1. C vacancy near the interface of SiO2 on 4H-SiC(11-20), 2.2 Å into the 4H-SiC from interface 2, at a site bonded to 4 Si: HSE06 (remark: one site in one model; the defect moves or rebonds away from this site; this method missed its lab check) ε_vert(+1 → 0) − E_VBM of 4H-SiC 2.28 eV, structural relaxation energy after vertical charging, q = +1 to q = 0 0.63 eV, ε_vert(0 → +1) − E_VBM of 4H-SiC 1.03 eV, structural relaxation energy after vertical charging, q = 0 to q = +1 0.63 eV, configuration coordinate displacement ΔQ for the +1/0 transition 2.0 amu^½ Å